DFT results

r2SCAN run on NiB (nickel boride) [Pnma, No. 62] finished: theoretical E_gap = 0.0 eV; vs observed: NiB (Cmcm): band gap 0 eV (metallic, no gap)
HSE06 run on CaFeTi2O6 (calcium iron titanium oxide) [P42/nmc, No. 137] finished: theoretical E_gap = 1.7 eV